Simulation summary

When a neutral Nb_Ta center in potassium tantalum niobium oxide (K₃Ta₂NbO₉) (space group P4/mmm) (30-atom supercell, referenced to the pure elements) is calculated with MACE-MPA-0 (machine-learned potential) (remark: doubtful: the cells may differ in a second way, such as a distortion that only some of them made, so their differences needn't come from the stated change), the defect formation energy is 1.10 eV.

When a neutral Sn_Ti center in TiSnS₂Se₂ (space group P3m1) (24-atom supercell, referenced to the pure elements) is calculated with MACE-MPA-0 (machine-learned potential) (remark: doubtful: it includes the strain energy of another functional's geometry), the defect formation energy is 2.81 eV.

We ran DFT-LDA on a neutral Se interstitial in ZrTiS2Se2 (space group P3m1) (under -3% of biaxial strain in the (0001) plane, 24-atom cell, from the pure elements) (remark: doubtful: it includes the strain energy of another functional's geometry) and found that its defect formation energy is 1.97 eV.

When a neutral Ti_Hf center in ordered Hf₀.₅Ti₀.₅N (space group P6̄m2) (36-atom supercell, referenced to the pure elements) is calculated with PET-MAD-S 1.6 (machine-learned potential), the defect formation energy is -0.01 eV.

When a neutral V_Ca center in calcium silver arsenide (CaAgAs) (space group P31m) (27-atom supercell, referenced to the pure elements) is calculated with r²SCAN, the defect formation energy is 3.97 eV.

We ran r²SCAN on a neutral Y_Hg center in Y₃Hf₃CoHg₂ intermetallic (space group Amm2) (27-atom supercell, referenced to the pure elements) (remark: doubtful: it includes the strain energy of another functional's geometry) and found that its defect formation energy is 1.54 eV.

We ran GGA-PBEsol on a neutral Th vacancy in Th2Co17 (space group R-3m) (38-atom cell, Co-rich) and found that its defect formation energy is 4.54 eV.

When a neutral V_Hg center in ordered Cd₀.₅Hg₀.₅Te (space group R3m) (28-atom supercell, referenced to the pure elements) is calculated with PET-OMat-S (machine-learned potential), the defect formation energy is 1.59 eV.

When a neutral V_Cr center in a sheet of CrSiTe₃ (30-atom supercell, referenced to the pure elements) is calculated with GGA-PBEsol, the defect formation energy is 1.93 eV.

When a neutral V_C center in potassium molybdenum silver carbide (KMo₂AgC₂) (space group P6̄m2) (24-atom supercell, referenced to the pure elements) is calculated with DFT-LDA (remark: doubtful: it includes the strain energy of another functional's geometry), the defect formation energy is 1.02 eV.

We ran GGA-PBEsol on a neutral Cu vacancy in Na2CuTiS4 (space group P-6m2) (32-atom cell, from the pure elements) and found that its defect formation energy is 0.70 eV.

We ran MACE-MPA-0 (machine-learned potential) on a neutral V_B center in w-BN (space group P6₃mc) (36-atom supercell, N-rich conditions) and found that its defect formation energy is 2.49 eV.

We ran GGA-PBEsol on a neutral V_C center in diamond (C) (54-atom supercell, referenced to the pure elements) and found that its defect formation energy is 6.20 eV. In experiments on C (graphite, P63/mmc), the vacancy formation energy is 7 eV.

We ran MACE-MPA-0 (machine-learned potential) on a neutral V_Ti center in ordered Ba₀.₅Sr₀.₅TiO₃ (space group I4mm) (30-atom supercell, referenced to the pure elements) and found that its defect formation energy is 13.77 eV.

We ran MACE-MPA-0 (machine-learned potential) on a neutral Mg_Zn center (site 2 of 2) in magnesium cadmium zinc oxide (Mg₃CdZn₂O₆) (space group Cm) (36-atom supercell, referenced to the pure elements) and found that its defect formation energy is -2.36 eV.

When a neutral Liᵢ center in ordered In₀.₆₂₅Ga₀.₂₅Al₀.₁₂₅Sb (space group Amm2) (32-atom supercell, referenced to the pure elements) is calculated with PBEsol+D3(BJ) (remark: doubtful: it includes the strain energy of another functional's geometry), the defect formation energy is -0.45 eV.

When a neutral V_Te center (next to 3 Sc) in ScGe₂SbTe₅ (space group P3m1) (36-atom supercell, referenced to the pure elements) is calculated with PET-OMat-S (machine-learned potential) (remark: doubtful: it includes the strain energy of another functional's geometry), the defect formation energy is 2.32 eV.

When a neutral Oᵢ center in Zr₃CN (space group R32) (30-atom supercell, referenced to the pure elements) is calculated with SevenNet-0 (machine-learned potential), the defect formation energy is -4.65 eV.

When a neutral Cᵢ center in rhombohedral Sb (space group R3̄m) (32-atom supercell, referenced to the pure elements) is calculated with GGA-PBEsol, the defect formation energy is 3.57 eV.

We ran optB88-vdW on a neutral V_Si center in beta-Si₃N₄ (28-atom supercell, N-rich conditions) (remark: doubtful: it includes the strain energy of another functional's geometry) and found that its defect formation energy is 8.57 eV.

We ran PET-OMat-S (machine-learned potential) on a neutral Nb vacancy in Nb2AlC MAX phase (space group P63/mmc) (32-atom cell, from the pure elements) and found that its defect formation energy is 3.86 eV.

When a neutral Liᵢ center in wurtzite SiC (36-atom supercell, Si-rich conditions) is calculated with PBE+D3(BJ) (remark: doubtful: it includes the strain energy of another functional's geometry), the defect formation energy is 3.09 eV.

We ran SevenNet-l3i5 (machine-learned potential) on a neutral v_Ta center in tantalum niobium vanadium nitride (TaNbVN₃) (space group P3m1) (24-atom supercell, referenced to the pure elements) and found that its defect formation energy is 2.53 eV.

When a neutral Ge_Mo center (site 2 of 2) in ordered W₀.₅Mo₀.₅Ge₀.₂₅Si₁.₇₅ (space group Pm) (24-atom supercell, referenced to the pure elements) is calculated with GGA-PBEsol, the defect formation energy is 5.54 eV.

We ran GGA-PBEsol on a neutral V_Se center in ordered Mg₀.₅Cd₀.₅Se₀.₂₅Te₀.₇₅ (space group Pmmm) (32-atom supercell, referenced to the pure elements) and found that its defect formation energy is 2.23 eV.

We ran SevenNet-l3i5 (machine-learned potential) on a neutral Oᵢ center in ordered Ba₀.₅Ca₀.₅NbO₃ (space group Amm2) (30-atom supercell, referenced to the pure elements) and found that its defect formation energy is -2.22 eV.

We ran GGA-PBEsol on a neutral V_C center (site 3 of 3) in titanium tungsten tantalum carbide (TiWTaC₃) (space group Imm2) (30-atom supercell, referenced to the pure elements) and found that its defect formation energy is 0.04 eV.

We ran GGA-PBEsol on a neutral V_O center (next to 1 Si) in ordered ZrGe₀.₅Si₀.₅O₄ (space group I4̄) (24-atom supercell, referenced to the pure elements) (remark: doubtful: it includes the strain energy of another functional's geometry) and found that its defect formation energy is 5.90 eV.

When a neutral V_Zr center in ordered Zr₀.₅Hf₀.₅O₂ (space group I4̄m2) (30-atom supercell, referenced to the pure elements) is calculated with GGA-PBEsol, the defect formation energy is 18.00 eV.

When a neutral V_N center in WC-type NbN (space group P6̄m2) (36-atom supercell, Nb-rich conditions) is calculated with MACE-MPA-0 (machine-learned potential), the defect formation energy is 1.16 eV.

When a neutral V_Al center (next to 6 Al, 4 Pt and 4 Ru) in Ru₂Pt₂NiAl₅ intermetallic (space group P4mm) (40-atom supercell, referenced to the pure elements) is calculated with SevenNet-l3i5 (machine-learned potential), the defect formation energy is 2.85 eV.

We ran GGA-PBE on a neutral V_Ga center (site 2 of 2) in gallium aluminum antimonide (Ga₂AlSb₃) (space group P3m1) (24-atom supercell, referenced to the pure elements) (remark: doubtful: it includes the strain energy of another functional's geometry) and found that its defect formation energy is 1.56 eV.